Formula	Space group	Case	Theory	Result
Ge3Si7	R3m	+1.5% biaxial strain in the (0001) plane	Tersoff (force field)	energy relative to the unstrained structure 5.861 meV per atom; ⟨σ_∥⟩ (tension positive) 2.956 GPa
GaTaO4	Cmmm	+3% uniaxial strain along [010], other dimensions held	DFT-r2SCAN	energy relative to the unstrained structure 7.886 meV per atom; axial stress under uniaxial loading (tensile positive) 7.436 GPa